Computed values

Calculations on Ru4GeP (P4mm) with r2SCAN meta-GGA yield a volume per atom of 14.1 A^3/atom.

With PBE+D3(BJ), we obtain for VPtSSe3 (No. 6) a volume per atom of 19.1 A^3/atom.

With SevenNet-l3i5 (machine-learned potential), we obtain for Mg2LiNi3In2 (No. 115) a volume per atom of 15.3 A^3/atom.

Calculations on K5Ca2Bi3 (I4/mmm) with PET-OMAD-S (machine-learned potential) yield a volume per atom of 40.1 A^3/atom.